Simulation summary

Task: estimate the r²SCAN result for antifluorite Mg$_{2}$Si (P = 3 GPa).
Answer: lowest zone-centre optic mode frequency (negative when imaginary) 282.1 cm^-1

Task: estimate the r²SCAN result for NbCrSr$_{2}$O$_{6}$ (space group C2/m) (P = 4 GPa) (remark: not the ground state).
Answer: lowest zone-centre optic mode frequency (negative when imaginary) 40.38 cm^-1

Q: What does PBEsol+U give for SnZr$_{3}$O (space group Pm$\bar{3}$m)?
A: The lowest zone-centre optic mode frequency (negative when imaginary) is 122.6 cm^-1.

Q: What does HSE give for NaKAuAs (space group Ama2)?
A: The lowest zone-centre optic mode frequency (negative when imaginary) is 47.07 cm^-1.

Q: What does r²SCAN give for AlAuRh$_{2}$ (space group P4/mmm)?
A: The lowest zone-centre optic mode frequency (negative when imaginary) is 63.97 cm^-1.

Task: estimate the HSE result for VLiMgO$_{4}$ (space group Cmcm) (P = 5 GPa).
Answer: lowest zone-centre optic mode frequency (negative when imaginary) 115.7 cm^-1

Task: estimate the MACE-MPA-0 (machine-learned potential) result for MoTiZrN$_{3}$ (space group Imm2).
Answer: lowest zone-centre optic mode frequency (negative when imaginary) -98.12 cm^-1

Q: What does SevenNet-0 (machine-learned potential) give for NbAsP (space group C2/m) (+2.4% shear strain between [001] and [010])?
A: The lowest zone-centre optic mode frequency (negative when imaginary) is 88.05 cm^-1.